DFT results

## beta-Si3N4 in P63/m, Si on N's site, charge 0, spin 1/2, on the N site with 3 Si at a mean 1.73 Å, about C3h symmetry, nucleus: N with 3 Si at 1.73 Å, 5.78 Å from the atom with the most spin, mean of 2 alike
DD-PBE0 on HSE06 geometries results
remark: this charge is never the stable one
isotropic hyperfine parameter A_iso of ¹⁴N: 0.55 MHz
¹⁴N anisotropic hyperfine constant b (A∥ = a + 2b): 0.23 MHz
quadrupolar coupling constant C_Q for nitrogen-14: -2.31 MHz
local spin population from Voronoi analysis: 0.004 electrons